First-principles data

r²SCAN+rVV10//rev-vdW-DF2 run on reaction cyclo[C(CH2CH3)CH2CH2CHCH]* → EtCpH* + H* on Co(0001), EtCpH: 1-ethylcyclopentadiene (remark: the same calculation in rev-vdW-DF2 missed its lab check) finished: activation barrier from the adsorbed reactant = 0.34 eV
r²SCAN+rVV10//rev-vdW-DF2 run on CH3C(C)OH* → CH3CC* + OH* on Ru(0001) (remark: the same calculation in rev-vdW-DF2 missed its lab check) finished: activation barrier from the adsorbed reactant = 0.58 eV